Computed values

Within transition-state theory on RPBE//r2SCAN+rVV10, the reaction O-Cu(acac)* + HCOOH → O-Cu(O2CH)* + Hacac (co-reactant's ligand exchange; following O-H* + Cu(acac)2 → O-Cu(acac)* + Hacac; the grafted Cu is bonded to one O of the surface) on α-cristobalite SiO2(101) terminated by 4.9 non-geminal single silanol groups per nm² (1.63 nm² cell) (remark: r2SCAN+rVV10 missed its lab check on barriers; a higher saddle may lie on the way) is found to have a log10 of the surface reaction rate constant in s⁻¹, starting from the adsorbed state, at 100 °C of -2.6, a log10 of the surface reaction rate constant in s⁻¹, starting from the adsorbed state, at 200 °C of 0.7, a log10 of the surface reaction rate constant in s⁻¹, starting from the adsorbed state, at 300 °C of 2.9 and a log10 of the surface reaction rate constant in s⁻¹, starting from the adsorbed state, at 400 °C of 4.5.
The reaction Si-H* + Y(MeCp)3 → Si-Y(MeCp)2* + MeCpH (ligand exchange on a hydrogen-ended surface) on Si(100)-(2×1), with one H on each dimer atom (1.18 nm² cell) was studied in transition-state theory on HSE06-D3(BJ)//r2SCAN+rVV10 (remark: not checked against measurements; the products lie above the transition state), where its base-10 logarithm of the forward reaction rate constant (s⁻¹) from the adsorbed complex at 100 °C equals -1.9, its base-10 logarithm of the forward reaction rate constant (s⁻¹) from the adsorbed complex at 200 °C equals 1.1, its base-10 logarithm of the forward reaction rate constant (s⁻¹) from the adsorbed complex at 300 °C equals 2.9 and its base-10 logarithm of the forward reaction rate constant (s⁻¹) from the adsorbed complex at 400 °C equals 4.3.
The etch step (*Ge)GeI3 → *GeI + GeI2(g) (GeI2 leaving; once the site has reacted with 2 HI) on (100) germanium with a 2×1 dimer reconstruction and every dimer atom singly H-terminated (1.28 nm² cell) was studied in transition-state theory on HSE06-D3(BJ)//r2SCAN+rVV10 (remark: r2SCAN+rVV10 missed its lab check on barriers; the products lie above the transition state), where its lg(k/s⁻¹) for surmounting the energy barrier at 25 °C equals 3.4, its lg(k/s⁻¹) for surmounting the energy barrier at 250 °C equals 7.5 and its lg(k/s⁻¹) for surmounting the energy barrier at 600 °C equals 9.7.